Simulation summary

PBEsol predicts that MgZr2N [R3m, No. 160] has an elastic constant C13 of 60.68 GPa, an elastic constant C33 of 168.7 GPa, an elastic constant C44 of 38.80 GPa, a Drude plasma energy (mean over directions) of 3.721 eV, a Drude plasma energy (in the basal plane) of 3.888 eV and a Drude plasma energy (along c) of 3.362 eV.
PBEsol gives Ba2MgS3 [P-3m1, No. 164] an elastic constant C13 of 39.27 GPa, an elastic constant C33 of 88.99 GPa, an elastic constant C44 of 34.33 GPa, a Poisson's ratio (Hill average) of 0.313, a longitudinal speed of sound in a polycrystal of 4.475 km/s and a transverse speed of sound in a polycrystal of 2.336 km/s.
PBEsol predicts that BaSrZnN2 [I4mm, No. 107] has an elastic constant C13 of 44.20 GPa, an elastic constant C33 of 145.7 GPa, an elastic constant C44 of 17.65 GPa, a Poisson's ratio (Hill average) of 0.304, a longitudinal speed of sound in a polycrystal of 4.435 km/s and a transverse speed of sound in a polycrystal of 2.352 km/s.
PBEsol predicts that CaAl2C2 [P-3m1, No. 164] has an elastic constant C13 of 50.06 GPa, an elastic constant C33 of 244.9 GPa, an elastic constant C44 of 108.8 GPa, a Poisson's ratio (Hill average) of 0.167, a longitudinal speed of sound in a polycrystal of 9.596 km/s and a transverse speed of sound in a polycrystal of 6.070 km/s.
PBEsol gives MnRh2Al3 [P4/mmm, No. 123] an elastic constant C13 of 132.6 GPa, an elastic constant C33 of 241.9 GPa, an elastic constant C44 of 128.3 GPa, a largest spin moment on one atom of 1.733 μB, a Poisson's ratio (Hill average) of 0.268 and a longitudinal speed of sound in a polycrystal of 6.612 km/s.
PBEsol predicts that YAlCO [P63mc, No. 186] has an elastic constant C13 of 105.5 GPa, an elastic constant C33 of 272.0 GPa, an elastic constant C44 of 107.8 GPa, a Poisson's ratio (Hill average) of 0.237, a longitudinal speed of sound in a polycrystal of 8.134 km/s and a transverse speed of sound in a polycrystal of 4.776 km/s.
GFN1-xTB (tight binding) predicts that B2NP [P3m1] has an elastic constant C13 of 80.06 GPa, an elastic constant C33 of 621.4 GPa, an elastic constant C44 of 149.1 GPa, a Poisson's ratio (Hill average) of 0.184, a Vickers hardness (empirical estimate) of 26.31 GPa and a longitudinal speed of sound in a polycrystal of 12.08 km/s.
HSE06 predicts that MoRuGe [P-6m2, No. 187] has an elastic constant C13 of 93.67 GPa, an elastic constant C33 of 526.7 GPa, an elastic constant C44 of 76.40 GPa, a Poisson's ratio (Hill average) of 0.330, a longitudinal speed of sound in a polycrystal of 6.202 km/s and a transverse speed of sound in a polycrystal of 3.127 km/s.